crystal, space group, system, theory, result
Pd6CuGa5, P2/m, "(001) surface, 6.1 Å film", HSE12s, DOS near EF (about ±0.2 eV) 0.375 states/eV per atom
monoclinic Co2Fe, "C2/m, no. 12", "(001)-oriented surface, t_film = 11.9 Å", hybrid DFT (HSE06), DOS near EF (about ±0.2 eV) 0.344 states/eV per atom; spin polarization around the Fermi energy -35.81 %; largest on-site spin moment 3.191 μ_B